{"formula": "BiSbSeTe2", "sg": "P1", "case": "neutral Te vacancy (site 4 of 4), 30-atom cell, from the pure elements", "xc": "PET-OMat-S (machine-learned potential)", "defect formation enthalpy ΔH_f [eV]": 1.54}
{"formula": "hexagonal dilithium peroxide", "sg": "P63/mmc", "case": "neutral lithium vacancy (VLi) (site 2 of 2), supercell size: 32 atoms, chemical potential limit: O-rich", "xc": "MACE-MPA-0 (machine-learned potential)", "defect formation enthalpy ΔH_f [eV]": -0.10}
{"formula": "Ge2Si5C", "sg": "Pmm2", "case": "neutral silicon vacancy (VSi) (site 3 of 3), 32-site supercell, all Δμ = 0 relative to the elemental phases", "xc": "PBE+D3(BJ)", "remark": "doubtful: it includes the strain energy of another functional's geometry", "defect formation enthalpy ΔH_f [eV]": 2.41}
{"formula": "TaTi3Si2Ge2", "sg": "Pmmm", "case": "neutral titanium antisite on the tantalum site (TiTa), 32-site supercell, all Δμ = 0 relative to the elemental phases", "xc": "PET-MAD-S 1.6 (machine-learned potential)", "defect formation enthalpy ΔH_f [eV]": -0.86}
{"formula": "W2SSe3", "sg": "P3m1", "case": "neutral selenium antisite on the tungsten site (SeW) (next to 6 Se), 24-site supercell, all Δμ = 0 relative to the elemental phases", "xc": "PET-OMat-S+D3(BJ) (machine-learned potential)", "defect formation enthalpy ΔH_f [eV]": 4.38}
{"formula": "Ge3Si", "sg": "C2/m", "case": "neutral native germanium interstitial (Ge_{i}), 32-atom supercell at +1% equibiaxial strain parallel to (11-20), Si-rich growth conditions", "xc": "DFT (LDA)", "remark": "doubtful", "defect formation enthalpy ΔH_f [eV]": 2.57}
{"formula": "Ta2CuAl", "sg": "Pmmm", "case": "neutral oxygen interstitial (O_{i}), 32-site supercell, all Δμ = 0 relative to the elemental phases", "xc": "DFT-PBEsol", "defect formation enthalpy ΔH_f [eV]": -1.99}
{"formula": "TaNbO5", "sg": "Pm", "case": "neutral oxygen vacancy (VO) (site 4 of 5), 28-site supercell, all Δμ = 0 relative to the elemental phases", "xc": "SevenNet-l3i5 (machine-learned potential)", "defect formation enthalpy ΔH_f [eV]": 5.39}
{"formula": "GeSi2N4", "sg": "Pm", "case": "neutral germanium vacancy (VGe) (site 2 of 2), 28-site supercell, all Δμ = 0 relative to the elemental phases", "xc": "RPBE", "remark": "doubtful: it includes the strain energy of another functional's geometry", "defect formation enthalpy ΔH_f [eV]": 7.25}
{"formula": "Cd3Hg2S5", "sg": "R3m", "case": "neutral cadmium vacancy (VCd) (site 3 of 3), 30-site supercell, all Δμ = 0 relative to the elemental phases", "xc": "DFT (r2SCAN)", "defect formation enthalpy ΔH_f [eV]": 4.22}
{"formula": "Sn2S3Te", "sg": "Ima2", "case": "neutral S interstitial, 24-atom cell, from the pure elements", "xc": "PBE+D3", "remark": "doubtful: it includes the strain energy of another functional's geometry", "defect formation enthalpy ΔH_f [eV]": 0.19}
{"formula": "GaAl3O6", "sg": "R3", "case": "neutral oxygen vacancy (VO) (site 1 of 2), 40-site supercell, all Δμ = 0 relative to the elemental phases", "xc": "DFT-PBEsol", "defect formation enthalpy ΔH_f [eV]": 5.57}
{"formula": "SiGe15", "sg": "P3m1", "case": "neutral germanium vacancy (VGe) (site 12 of 15), supercell size: 48 atoms, chemical potential limit: Ge-rich", "xc": "LAK", "remark": "doubtful: it includes the strain energy of another functional's geometry", "defect formation enthalpy ΔH_f [eV]": 2.73}
{"formula": "half-Heusler lithium zinc nitride", "case": "neutral native nitrogen interstitial (N_{i}), 48-site supercell, all Δμ = 0 relative to the elemental phases", "xc": "PBE+D3", "remark": "doubtful: it includes the strain energy of another functional's geometry", "defect formation enthalpy ΔH_f [eV]": 2.76}
{"formula": "hcp Ru", "sg": "P63/mmc", "case": "neutral Ru vacancy, 36-atom cell, from the pure elements", "xc": "SevenNet-l3i5 (machine-learned potential)", "defect formation enthalpy ΔH_f [eV]": 1.61}
{"formula": "InAl2P3", "sg": "Pmm2", "case": "neutral phosphorus vacancy (VP) (site 4 of 4), 24-site supercell, all Δμ = 0 relative to the elemental phases", "xc": "SevenNet-l3i5 (machine-learned potential)", "defect formation enthalpy ΔH_f [eV]": 4.17}
{"formula": "HfSTe", "case": "neutral tellurium vacancy (VTe) in a sheet, biaxial strain ε_∥ = +2.4%, cell size 36 atoms, pure-element references", "xc": "PET-MAD-S 1.6 (machine-learned potential)", "defect formation enthalpy ΔH_f [eV]": 1.90}
{"formula": "MoW3Te8", "sg": "Pm", "case": "neutral Te vacancy (site 3 of 8), 24-atom cell, from the pure elements", "xc": "optB88-vdW", "remark": "doubtful: it includes the strain energy of another functional's geometry", "defect formation enthalpy ΔH_f [eV]": 2.24}
{"formula": "Pb2TeO5", "sg": "C2/c", "case": "neutral tellurium antisite on the lead site (TePb), 32-site supercell, all Δμ = 0 relative to the elemental phases", "xc": "DFT-PBEsol", "defect formation enthalpy ΔH_f [eV]": 2.14}
{"formula": "zinc-blende AlAs", "sg": "F-43m", "case": "neutral As-on-Al antisite, 32-atom cell, As-rich", "xc": "revPBE+D3(BJ)", "remark": "doubtful: it includes the strain energy of another functional's geometry", "defect formation enthalpy ΔH_f [eV]": 1.44}
{"formula": "MgZn2O3", "sg": "P3m1", "case": "neutral oxygen vacancy (VO) (site 5 of 6), 36-site supercell, all Δμ = 0 relative to the elemental phases", "xc": "DFT-PBEsol", "defect formation enthalpy ΔH_f [eV]": 3.89}
{"formula": "Cu2Cd3Sn3O8", "sg": "C2", "case": "neutral Cd-on-Sn antisite (site 1 of 2), 32-atom cell, from the pure elements", "xc": "DFT-PBEsol", "defect formation enthalpy ΔH_f [eV]": 1.39}
{"formula": "TiSiC2", "sg": "P3m1", "case": "neutral Ti vacancy (site 3 of 3), 36-atom cell, from the pure elements", "xc": "DFT-PBEsol", "defect formation enthalpy ΔH_f [eV]": 7.57}
{"formula": "YScTa2O8", "sg": "P2", "case": "neutral native oxygen interstitial (O_{i}), 24-site supercell, all Δμ = 0 relative to the elemental phases", "xc": "DFT-PBE", "defect formation enthalpy ΔH_f [eV]": 1.34}
{"formula": "W2GeSi3", "sg": "Amm2", "case": "neutral silicon vacancy (VSi) (next to 5 Si and 5 W), 36-site supercell, all Δμ = 0 relative to the elemental phases", "xc": "DFT-PBE", "defect formation enthalpy ΔH_f [eV]": 2.33}
{"formula": "Si3C2Ge", "sg": "Pmm2", "case": "neutral silicon vacancy (VSi) (site 2 of 4), 24-site supercell, all Δμ = 0 relative to the elemental phases", "xc": "PET-OMAD-S (machine-learned potential)", "defect formation enthalpy ΔH_f [eV]": 0.87}
{"formula": "NaCuAs", "sg": "P63/mmc", "case": "neutral As vacancy, 24-atom cell, from the pure elements", "xc": "PBE+D3(BJ)", "defect formation enthalpy ΔH_f [eV]": 1.90}
{"formula": "Ga3Al3P5As", "sg": "P3m1", "case": "neutral phosphorus vacancy (VP) (site 3 of 5), 36-site supercell, all Δμ = 0 relative to the elemental phases", "xc": "DFT-PBEsol", "remark": "doubtful", "defect formation enthalpy ΔH_f [eV]": 3.93}
{"formula": "CsKHCl", "sg": "P4mm", "case": "neutral hydrogen vacancy (VH), 32-site supercell, all Δμ = 0 relative to the elemental phases", "xc": "PET-OMat-S (machine-learned potential)", "defect formation enthalpy ΔH_f [eV]": 0.60}
{"formula": "BaSn3", "sg": "P63/mmc", "case": "neutral barium vacancy (VBa), supercell size: 24 atoms, chemical potential limit: Sn-rich", "xc": "LAK", "remark": "doubtful: it includes the strain energy of another functional's geometry", "defect formation enthalpy ΔH_f [eV]": 0.85}
{"formula": "TiVCu3In3", "sg": "P4mm", "case": "neutral titanium vacancy (Vac_{Ti}), 32-site supercell, all Δμ = 0 relative to the elemental phases", "xc": "DFT-PBEsol", "remark": "doubtful", "defect formation enthalpy ΔH_f [eV]": 1.15}
{"formula": "Ba2Mg", "sg": "I4/mcm", "case": "neutral magnesium vacancy (VMg), supercell size: 24 atoms, chemical potential limit: Ba-rich", "xc": "RPBE", "remark": "doubtful: it includes the strain energy of another functional's geometry", "defect formation enthalpy ΔH_f [eV]": 0.75}